Q: What does r2SCAN give for Au2O4Zn in I41/amd?
A: The computed band gap is 1.11 eV.